Computed values

formula & space group & system & theory & near-Fermi-level density of states (DOS, window half-width ≈ 0.2 eV) [states/eV per atom] \\
\hline
Ti₂TaGe(110) slab & P4/mmm, tetragonal & d_slab = 4.7 Å & r2SCAN+SOC & 1.298 \\